Simulation summary

tetragonal cadmium indate (I4_1/amd, #141), Cr incorporated on the In sublattice (Cr_In), 1 out of 8; r2SCAN0; theoretical energy separation between the highest filled and lowest empty states: 3.526 eV; total magnetic moment per cell: 3 Bohr magnetons; largest atomic spin magnetic moment: 2.668 Bohr magnetons
(100)-oriented tetragonal AuBr6Cs2Mn surface (I4/mmm, #139), 3.9 Å thick film; DFT-PBEsol; largest atomic spin magnetic moment: 3.650 Bohr magnetons
CsMoTeO6 (P312); MVS; N(E) within ~0.2 eV of E_F: 0.206 states/eV per atom
Sc4Sb3AsO12 (R3m); DFT-PBEsol; bulk elastic modulus: 87 GPa
tetragonal TiW2 (I4/mmm, #139), neutral W-on-Ti antisite (W_Ti), supercell size: 27 atoms, chemical potential limit: W-rich; DFT-r2SCAN; E_f: -0.41 eV
tetragonal Al2Sc2Zn (P4/mbm, #127), Sn incorporated on the Al sublattice (Sn_Al), 1 out of 16; PET-MAD-S 1.6 (machine-learned potential); substitution energy E_sub: -0.31 eV
orthorhombic O4STe (Ima2, #46); MACE-MPA-0 (machine-learned potential) (remark: without LO-TO splitting); top zone-centre optical mode: 879 cm-1
(010)-oriented orthorhombic AgAuK2O4 surface (Amm2, #38), 4.3 Å thick film; DFT-PBEsol; electron affinity: 2.79 eV
orthorhombic O8Pb3SrV2 (Amm2, #38); DFT-r2SCAN; a-axis lattice constant: 5.377 Å; b lattice parameter: 5.377 Å; c: 13.02 Å; D_calc: 8.286 g/cm3; mean distance to the closest neighbouring atom: 2.114 Å; mean separation ⟨d⟩ between vanadium and its 6 closest neighbors: 1.941 Å
(100)-oriented tetragonal MgSrZn surface (P4/nmm, #129), 9.0 Å thick film; N12 (remark: doubtful); N(E) within ~0.2 eV of E_F: 0.776 states/eV per atom
(001)-oriented orthorhombic As2Ni5Sn surface (Immm, #71), 16.7 Å thick film; DFT-r2SCAN; mean distance to the closest neighbouring atom: 2.364 Å; film thickness (nucleus to nucleus): 15.77 Å; separation of the closest pair of atoms: 2.296 Å
As2Mg, thin (001)-oriented layer, roughly 8 Å in thickness, outermost As sites occupied by Sb; optB88-vdW; electron affinity: 3.47 eV
(100)-oriented orthorhombic Ag5SSe2 surface (Imm2, #44), 10.9 Å thick film; DFT-HSE06 (remark: doubtful: it includes the strain energy of another functional's geometry); surface energy γ: 0.23 J/m²
Y5Ni2Sn (Fmmm), neutral Y vacancy (14-fold site), 32-atom cell; DFT-PBEsol; N(E) within ~0.4 eV of E_F: 1.047 states/eV per atom
cubic AgCl6Fr2Sc (Fm-3m, #225); DFT-HSE06; formation energy from the elements: -1.92 eV/atom
tetragonal ordered In0.2Ga0.8P0.6As0.4 (I-4m2, #119), O incorporated on the As sublattice (O_As), 1 out of 6; DFT-HSE06; theoretical largest eigenvalue gap in the neighborhood of the Fermi level: 1.061 eV; theoretical energy separation between the highest filled and lowest empty states: 0.000 eV
Zr2W2C3 (R-3m), (11-20) surface, 6.3 Å film; DFT-r2SCAN; mean distance to the closest neighbouring atom: 2.102 Å; film thickness (nucleus to nucleus): 4.831 Å; separation of the closest pair of atoms: 1.940 Å
(100)-oriented tetragonal BaPRu surface (P4/nmm, #129), 6.0 Å thick film; DFT-HSE06; N(E) within ~0.2 eV of E_F: 0.479 states/eV per atom
tetragonal Au12Cu3Zn (P4/mmm, #123), neutral Cu-on-Au antisite (Cu_Au) (site 5 of 5), 32-atom supercell, referenced to the pure elements; optPBE-vdW (remark: doubtful: it includes the strain energy of another functional's geometry); E_f: -0.22 eV
(100)-oriented tetragonal K3NiO2 surface (P4_2/mnm, #136), 12.0 Å thick film; DFT-HSE06; net spin moment: 0.17 μB/atom
orthorhombic Mg2NiO4Zn (Cmmm, #65); SCAN (remark: not the ground state); net spin moment: 0.25 μB/atom
gray antimony (Sb), substitutional Mg impurity (Mg_Sb), 1 out of 32; r2SCAN+SOC (remark: doubtful: it includes the strain energy of another functional's geometry); substitution energy E_sub: -0.11 eV
tetragonal BiMg2O4 (I4_1/amd, #141); EV93; N(E) within ~0.4 eV of E_F: 0.284 states/eV per atom
(100)-oriented tetragonal Co2CsP2 surface (I4/mmm, #139), 3.6 Å thick film; PBEsol+DMFT; theoretical energy band gap: 0.00 eV